[r²SCAN] Si substituting for In close to the interface between amorphous Al2O3 and bixbyite In2O3(001), in bixbyite In2O3, 3.7 Å from interface 1 (remark: one site in one model; shallow levels aren't counted): stable charge state across the band gap of bixbyite In2O3 = 1 e